Within r2SCANh, ScNiSb (F-43m) (on the lattice of LuNiSb) is found to have a calculated minimum vertical band gap of 1.539 eV and a largest on-site spin moment of 0.000 μ_B.
Within PBEsol0, ordered Mg₀.₂₅Zn₀.₇₅S₀.₇₅Te₀.₂₅ (P3m1) (under +2.25% shear between [0001] and [1-100]) is found to have a calculated minimum vertical band gap of 1.907 eV.
Within HSE06+D3, C₁₀H₈BCl₂N₂ (P-1) (pressure: 4 GPa) is found to have a calculated minimum vertical band gap of 0.527 eV.
ClH₃Si (Cmc2₁) was studied in rVV10, where its calculated minimum vertical band gap equals 5.155 eV.
AgI₃ (R-3m) was studied in DFT-HSE06, where its calculated minimum vertical band gap equals 1.131 eV.
C7H8N4S (P21) (at 1 GPa) was studied in LAK, where its calculated minimum vertical band gap equals 3.051 eV.
C₆H₃F₅O₃Se (P-1) (pressure: 1 GPa) was studied in rVV10, where its calculated minimum vertical band gap equals 3.222 eV.
Experiment gives unstrained Cu2GeHgS4 (high-temperature orthorhombic, Pmn21) a band gap of 1.6 eV. Within DFT-PBEsol, wurtzite-stannite Cu₂GeHgS₄ (biaxially strained by +1.5% in the (010) plane) is found to have a calculated minimum vertical band gap of 0.237 eV.
ordered AlP₀.₂Sb₀.₈ (I-4) (pressure: 4.5 GPa) was studied in DFT-HSE06, where its calculated minimum vertical band gap equals 2.055 eV and its direction-averaged hole mass mh (harmonic mean) equals 0.272 mₑ.
AsGa₅N₂P₂ (Imm2) was studied in GW (G₀W₀@r2SCAN), where its calculated minimum vertical band gap equals 1.442 eV.
When unstrained Sb2S3 (Pnma) is measured, the smallest direct gap is 1.72 eV (single crystal, optical absorption). Within rev-vdW-DF2, stibnite Sb2S3 (Pnma) (+1.5% biaxial strain in the (100) plane, other dimensions held) is found to have a calculated minimum vertical band gap of 1.260 eV.
Within B1WC, Al₅As₅InSb (Cm) (-0.8% [010] uniaxial strain) is found to have a calculated minimum vertical band gap of 1.705 eV.